With DD-PBE0 on HSE06 geometries, we obtain for Ge on N's site in wurtzite AlN [P63mc] (charge +1, spin 1, about Cs symmetry, nucleus: Ge with 4 Al at 2.28 to 2.42 Å, part of the defect and with the most spin) a ⁷³Ge quadrupolar coupling constant of 140 MHz and a Voronoi spin population of the atom of 0.928 electrons.
Calculations on RhP3 [Im-3] (r2SCAN structure) with LAK (remark: its Fermi surface is small, so slight doping could change this greatly) yield an average carrier speed at the Fermi level of 3.99 ×10⁵ m/s.
With ωB97M-V/SMD//B3LYP-D4, we obtain for the second transition state in the aqueous cleavage of the Si-O bond of Si(OH)3-OTi(OH)3 (a cluster model of a silicate of Ti) by HF with H3O⁺ (3 further explicit waters, etchant at 1 mol/L, its parts already together, associative path; at this point: H transfer) a WBI(Si–O_leaving) of 0.58, an intrinsic atomic orbital (IAO) charge on the Si center of 1.93 e and an IAO atomic charge on the departing O atom of -0.82 e.
Calculations on the adsorbed product of the step O-Hf(NEt2)3* + H2O → O-Hf(NEt2)2(OH)* + HNEt2 (earlier: Hf(NEt2)4 binds at O-H and loses NEt2 as HNEt2) on low-cristobalite SiO₂ (101) facet terminated by single silanols at 4.9/nm² (θ = 0.61 nm⁻²) with r²SCAN on r²SCAN+rVV10 geometries (remark: the product may have lower forms) yield a change in the vacuum energy level from the adsorbate-free to the adsorbate-covered surface of -0.32 eV.